First-principles data

crystal, space group, functional, remark, ΔE_f [eV/atom], experiment
Cs2SnBrI3, No. 71, DFT (PBEsol), -, -1.4, -
YIrPO, No. 129, hybrid DFT (HSE06), doubtful: it includes the strain energy of another functional's geometry, -2.1, -
wolframite-type MgMoO4, -, DFT (PBEsol), -, -2.3, MgMoO4 (C2/m): formation enthalpy -1400.8 kJ/mol (298 K)
Mg4Pt3AuAlGa, No. 1, hybrid DFT (HSE06), -, -0.8, -
BSF, No. 160, PET-MAD-S 1.6+D3(BJ) (machine-learned potential), -, -1.7, -
Ge2BiSbSe5, R3m, vdW-DF3-opt1, -, -0.3, -
SrZn2AlSi, Imm2, hybrid DFT (HSE06), -, -0.3, -
MnGa2In6, P-62m, DFT (PBEsol), doubtful: it relaxed to a cell whose proportions differ from the given one's by over 8%, 0.1, -
Cu2InAlO4, C2/m, DFT (r2SCAN), -, -1.7, -
barium nickel arsenide (BaNi2As2), No. 12, MACE-MPA-0 (machine-learned potential), -, -0.7, -
SnGeP2, No. 122, hybrid DFT (HSE06), -, 0.2, -
MgHg2Zn2Se5, I-4m2, vdW-DF-C09, doubtful: it includes the strain energy of another functional's geometry, -0.5, -
In5As2Sb3, No. 44, DFT (PBEsol), -, -0.1, -
platinum nickel telluride (PtNiTe4), No. 10, HSE06+D3(BJ), -, -0.4, -
intermetallic MoAl2Cu, No. 47, DFT (PBEsol), -, -0.1, -
titanium telluride (Ti3Te), No. 221, RPA@r2SCAN, -, -0.3, -
Sr2CaSnTe3Se, No. 6, rSCAN, doubtful: it includes the strain energy of another functional's geometry, -1.6, -
ThSe2Cl2, No. 12, optPBE-vdW, -, -1.8, -
Ca4SeSF4, No. 12, DFT (PBEsol), -, -3.2, -
RbLi2SbBr6, R-3, SCAN+rVV10, -, -1.5, -
cesium tin selenide (CsSnSe3), No. 2, PET-MAD-S 1.6+D3(BJ) (machine-learned potential), -, -0.8, -
intermetallic Mn5Pb, No. 65, PET-OMat-S (machine-learned potential), -, 0.3, -
In2Al5As6Bi, No. 160, DFT (r2SCAN), -, -0.4, -
In3P2As, P-3m1, DFT (r2SCAN), -, -0.1, -
hafnium tantalum aluminum carbide (HfTa2AlC4), No. 47, r2SCAN-L, doubtful: it includes the strain energy of another functional's geometry, -0.6, -
chalcopyrite CuAlSe2, No. 122, HSE06+D3(BJ), doubtful: it includes the strain energy of another functional's geometry, -0.8, -
intermetallic LaAgAu3, No. 44, DFT (PBEsol), -, -0.5, -
Lu2S2Te, No. 71, LAK, doubtful: it includes the strain energy of another functional's geometry, -2.0, -
Hf2Nb2C3N, Pmmm, r2SCAN+SOC, doubtful: it includes the strain energy of another functional's geometry, -1.1, -
LaScGe2O7, No. 5, DFT (r2SCAN), -, -2.8, -
B4AsP3, No. 215, PET-OMAD-S (machine-learned potential), -, -0.3, -
potassium sodium telluride (KNaTe), No. 189, DFT (PBEsol), -, -1.0, -